Calculated properties

According to DFT (r2SCAN), the (100) surface of Mn₇InN₂ (Fm3̄m, #225) (remark: on the Mn3In side of (100), next to Mn) has a r2SCAN activation energy for H₂ dissociation from the gas phase of 0.17 eV, a r2SCAN saddle-point energy for H₂ dissociation of 0.17 eV and a final-state energy for H₂ dissociation onto adjacent sites (r2SCAN) of -0.92 eV.
At the DFT (r2SCAN) level, the (130) surface of Ti₃InO (Cmcm, #63) (remark: on (130), with the saddle 0.50 eV below the gas) shows a r2SCAN activation energy for H₂ dissociation from the gas phase of 0 eV.
According to the study of a molecule's splitting in DFT (r²SCAN, on a path from the gas that only a learned potential relaxed), the (210) surface of ZrNiGe (Pnma, #62) (remark: on (210)) has a r2SCAN activation energy for H₂ dissociation from the gas phase of 0 eV.
According to the study of a molecule's splitting in DFT (r²SCAN, on a path from the gas that only a learned potential relaxed), the (101̄0) surface of Th₂Mn₁₂P₇ (P6̄, #174) (remark: on the Mn2P side of (10−10)) has a r2SCAN activation energy for H₂ dissociation from the gas phase of 0 eV.
At the DFT (r2SCAN) level, the (110) surface of D03 LaMg₃ (remark: on (110), with the saddle 0.11 eV below the gas) shows a r2SCAN activation energy for H₂ dissociation from the gas phase of 0 eV.
According to DFT (r2SCAN), the (311̄) surface of Mg₆AgIn₃ (P2₁/m, #11) (remark: on (31−1), nearest to Mg) has a r2SCAN activation energy for H₂ dissociation from the gas phase of 0.805 eV and a r2SCAN saddle-point energy for H₂ dissociation of 0.80 eV.
At the DFT (r2SCAN) level, the (010) surface of Sr₂Cd₃ (Cmcm, #63) (remark: on (010), next to Cd and Sr) shows a r2SCAN activation energy for H₂ dissociation from the gas phase of 0.172 eV, a final-state energy for H₂ dissociation onto adjacent sites (r2SCAN) of -0.79 eV and a r2SCAN saddle-point energy for H₂ dissociation of 0.17 eV.
At the DFT (r2SCAN) level, the (001) surface of Sc₂O (I4₁/amd, #141) (remark: on (001), with the saddle 0.22 eV below the gas) shows a r2SCAN activation energy for H₂ dissociation from the gas phase of 0 eV.
According to DFT (r2SCAN), the (102) surface of chalcopyrite magnesium germanium arsenide (remark: on (102), nearest to As and Ge) has a r2SCAN activation energy for H₂ dissociation from the gas phase of 0.523 eV, a r²SCAN barrier height ΔE‡ for dissociating adsorbed H₂ of 0.63 eV and a r2SCAN saddle-point energy for H₂ dissociation of 0.52 eV.
According to DFT (r2SCAN), the (110) surface of chalcopyrite cadmium silicon arsenide (remark: on (110), next to As and Cd) has a r2SCAN activation energy for H₂ dissociation from the gas phase of 0.854 eV, a final-state energy for H₂ dissociation onto adjacent sites (r2SCAN) of 0.69 eV and a r2SCAN saddle-point energy for H₂ dissociation of 0.85 eV.
According to DFT (r2SCAN), the (001) surface of NdRe2Si2B (P4/mmm) (remark: on (001), with the saddle 0.04 eV below the gas) has a r2SCAN activation energy for H₂ dissociation from the gas phase of 0 eV.
According to DFT (r2SCAN), the (102) surface of chalcopyrite MgSiP2 (I-42d) (remark: on (102), nearest to P and Si) has a r2SCAN activation energy for H₂ dissociation from the gas phase of 0.361 eV, a r²SCAN barrier height ΔE‡ for dissociating adsorbed H₂ of 0.49 eV and a r2SCAN saddle-point energy for H₂ dissociation of 0.36 eV.
According to DFT (r2SCAN), the (101) surface of Ruddlesden-Popper Sr₃Fe₂O₆ (remark: on (101), next to Fe and O) has a r2SCAN activation energy for H₂ dissociation from the gas phase of 0.168 eV, a r²SCAN barrier height ΔE‡ for dissociating adsorbed H₂ of 0.29 eV, a r2SCAN saddle-point energy for H₂ dissociation of 0.17 eV and a final-state energy for H₂ dissociation onto adjacent sites (r2SCAN) of -0.53 eV.
At the DFT (r2SCAN) level, the (001) surface of TaTeS (P2₁/m, #11) (remark: on (001), next to Te) shows a r2SCAN activation energy for H₂ dissociation from the gas phase of 1.798 eV, a final-state energy for H₂ dissociation onto adjacent sites (r2SCAN) of 1.16 eV and a r2SCAN saddle-point energy for H₂ dissociation of 1.80 eV.
At the DFT (r2SCAN) level, the (111) surface of Mn₂Fe₂₁B₆ (Fm3̄m, #225) (remark: on (111), with the saddle 0.29 eV below the gas) shows a r2SCAN activation energy for H₂ dissociation from the gas phase of 0 eV.
According to DFT (r2SCAN), the (010) surface of orthorhombic lanthanum cuprate (remark: on (010), with the saddle 0.05 eV below the gas) has a r2SCAN activation energy for H₂ dissociation from the gas phase of 0 eV.
At the DFT (r2SCAN) level, the (0001) surface of Mg2PbN (P63/mmc) (remark: on the Mg side of (0001), nearest to Mg) shows a r2SCAN activation energy for H₂ dissociation from the gas phase of 0.869 eV, a final-state energy for H₂ dissociation onto adjacent sites (r2SCAN) of -1.02 eV and a r2SCAN saddle-point energy for H₂ dissociation of 0.87 eV.
According to DFT (r2SCAN), the (102) surface of ZnIn2SnSb4 (I-42m) (remark: on (102), next to Sb and Sn) has a r2SCAN activation energy for H₂ dissociation from the gas phase of 0.814 eV, a final-state energy for H₂ dissociation onto adjacent sites (r2SCAN) of -0.22 eV and a r2SCAN saddle-point energy for H₂ dissociation of 0.81 eV.
At the the study of a molecule's splitting in DFT (r²SCAN, on a path from the gas that only a learned potential relaxed) level, the (111) surface of V5GeSi2 (Fmmm) (remark: on (111)) shows a r2SCAN activation energy for H₂ dissociation from the gas phase of 0 eV.
At the DFT (r2SCAN) level, the (111̄) surface of SrMg₉In₃ (C2/m, #12) (remark: on the second side of (11−1), nearest to Mg) shows a r2SCAN activation energy for H₂ dissociation from the gas phase of 0.487 eV and a r2SCAN saddle-point energy for H₂ dissociation of 0.49 eV.
At the DFT (r2SCAN) level, the (001) surface of kusachiite (copper bismuth oxide) (remark: on (001), next to Cu and O) shows a r2SCAN activation energy for H₂ dissociation from the gas phase of 0.92 eV, a final-state energy for H₂ dissociation onto adjacent sites (r2SCAN) of 0.45 eV and a r2SCAN saddle-point energy for H₂ dissociation of 0.92 eV.
At the DFT (r2SCAN) level, the (10-13) surface of MoNiP2 (P63/mmc) (remark: on (10−13), with the saddle 0.11 eV below the gas) shows a r2SCAN activation energy for H₂ dissociation from the gas phase of 0 eV.
At the DFT (r2SCAN) level, the (110) surface of schafarzikite-type MgSb₂O₄ (remark: on (110), next to O and Sb) shows a r2SCAN activation energy for H₂ dissociation from the gas phase of 1.589 eV and a r2SCAN saddle-point energy for H₂ dissociation of 1.59 eV.
At the DFT (r2SCAN) level, the (001) surface of Cu₂GeTe₂S (Cc, #9) (remark: on the Cu2Ge side of (001), next to Cu and Ge) shows a r2SCAN activation energy for H₂ dissociation from the gas phase of 1.227 eV, a r2SCAN saddle-point energy for H₂ dissociation of 1.23 eV and a final-state energy for H₂ dissociation onto adjacent sites (r2SCAN) of 0.93 eV.